Calculations on the reaction N2* → 2 N* on Ir(211) precovered with 11.0 F per nm² (1.09 nm² cell) with r2SCAN+rVV10//rev-vdW-DF2 (remark: the same calculation in rev-vdW-DF2 missed its lab check on clean surfaces' barriers; the layer rearranges into a higher form than its reference, and a lower one may exist; the barrier may be too high, as the path starts above the reactants' lowest state) yield a forward barrier Ea,fwd, referenced to the adsorbed reactant of 2.05 eV and an Ea of the reverse step, with the products adsorbed apart as the reference of 0.24 eV.
Calculations on CHCCH* → CHCC* + H* on Mo(111) with RPBE//rev-vdW-DF2 yield a forward barrier Ea,fwd, referenced to the adsorbed reactant of 0.72 eV.
Calculations on bond scission in CH3NH2* yielding CH2NH2* + H* on Si-terminated HfSi(210) (axes chosen so that b < c < a) with RPBE//rev-vdW-DF2 yield a forward barrier Ea,fwd, referenced to the adsorbed reactant of 1.50 eV and an Ea,app (from the gas-phase reactant) of 0.59 eV.
Calculations on the reaction Ru(CH2CHCH2)2(cod)* → Ru(CH2CHCH2)(CH2CHCH)(cod)* + H* on Ru(0001) (cod: 1,5-cyclooctadiene) with rev-vdW-DF2 (remark: this method missed its lab check; it probably has a faster way to split) yield a forward barrier Ea,fwd, referenced to the adsorbed reactant of 0.21 eV and an Ea,app (from the gas-phase reactant) of -1.26 eV.
With rev-vdW-DF2, we obtain for the loss of one O atom from adsorbed HCO to the Ni/Si-terminated NiSi(111) surface, leaving CH* and O* (remark: this method missed its lab check) a forward barrier Ea,fwd, referenced to the adsorbed reactant of 0.55 eV.
Calculations on F atom transfer from adsorbed PF3 to the Si-terminated CoSi2(111) surface, leaving PF2* with RPBE//rev-vdW-DF2 yield a forward barrier Ea,fwd, referenced to the adsorbed reactant of 1.04 eV and an Ea,app (from the gas-phase reactant) of 0.39 eV.
With RPBE//rev-vdW-DF2, we obtain for the reaction Ti(CH3CH(CH3)O)3(CH3C(CH3)O)* → Ti(CH3CH(CH3)O)3* + CH3C(CH3)O* on Si-terminated C49-TiSi2(021) (axes a < c < b) (remark: the barrier may be too low, as DFT didn't follow the whole path) a forward barrier Ea,fwd, referenced to the adsorbed reactant of 1.71 eV.
Calculations on the reaction Cu(acac)2* → Cu(acac)* + acac* on Al-terminated θ-CuAl2(001) precovered with 5.5 C2H5 per nm² (1.83 nm² cell, acac: acetylacetonate) with RPBE//rev-vdW-DF2 (remark: the surface itself rearranges; it may split as it lands; the layer rearranges into a higher form than its reference, and a lower one may exist; getting through the layer probably has a higher barrier; the reactant is unbound in this method, so this means little) yield a forward barrier Ea,fwd, referenced to the adsorbed reactant of 2.82 eV.
Calculations on CH2CHCO* → CHCHCO* + H* on Rh(111) with rev-vdW-DF2 (remark: this method missed its lab check) yield a forward barrier Ea,fwd, referenced to the adsorbed reactant of 0.54 eV.
Calculations on the reaction SiBr2N(CH3)2* → SiBrN(CH3)2* + Br* on Si-terminated hexagonal MoSi2(10-11) with RPBE//rev-vdW-DF2 yield a forward barrier Ea,fwd, referenced to the adsorbed reactant of 0.18 eV.
With RPBE//rev-vdW-DF2, we obtain for the reaction Ti(CH2)(CH3)* → Ti(CH3)* + CH2* on N/Ti-terminated TiN(100) a forward barrier Ea,fwd, referenced to the adsorbed reactant of 2.21 eV.
Calculations on the reaction RhF3(a) → RhF2(a) + F(a) on RhSi(011) in the MnP structure with Si termination (axes b < a < c) with optB88-vdW//rev-vdW-DF2 (remark: the same calculation in rev-vdW-DF2 missed its lab check; a reactant or product has no intact minimum; further bonds break past the saddle) yield a forward barrier Ea,fwd, referenced to the adsorbed reactant of 0.04 eV.
Calculations on the RuCl(CO)2* ⟶ RuCl(CO)* + CO* dissociation on the mixed Ru/Si-terminated (110) facet of RuSi (CsCl type) with optB88-vdW//rev-vdW-DF2 (remark: the same calculation in rev-vdW-DF2 missed its lab check) yield a forward barrier Ea,fwd, referenced to the adsorbed reactant of 0.77 eV.
Calculations on Ir(PF3)3 dissociation into Ir(PF3)2 and PF3 on the Si-terminated (011) surface of IrSi (lattice axes b < a < c) with rev-vdW-DF2 (remark: this method missed its lab check; the saddle has no imaginary mode on a rigid slab) yield a forward barrier Ea,fwd, referenced to the adsorbed reactant of 0.77 eV.
Calculations on SiFI3(ads) → SiI3(ads) + F(ads) on Ni-terminated δ-Ni2Si(100) (axes b < a < c) with RPBE//rev-vdW-DF2 (remark: only an estimate, as no saddle converged; further bonds break past the saddle) yield a forward barrier Ea,fwd, referenced to the adsorbed reactant of 0.65 eV and an Ea,app (from the gas-phase reactant) of 0.18 eV.
Calculations on the surface reaction Al(CH3CH(CH2)CH3)Br(ads) → AlBr(ads) + CH3CH(CH2)CH3(ads) on aluminum-terminated Al3Ta(110) with optB88-vdW//rev-vdW-DF2 (remark: the same calculation in rev-vdW-DF2 missed its lab check) yield a forward barrier Ea,fwd, referenced to the adsorbed reactant of 1.13 eV.
With optB88-vdW//rev-vdW-DF2, we obtain for the reaction Al(CH2CHCH2)Cl2* → Al(CH2CHCH2)Cl* + Cl* on Al/Rh-terminated RhAl(110) (remark: the same calculation in rev-vdW-DF2 missed its lab check) a forward barrier Ea,fwd, referenced to the adsorbed reactant of 0.13 eV and an Ea,app (from the gas-phase reactant) of -2.35 eV.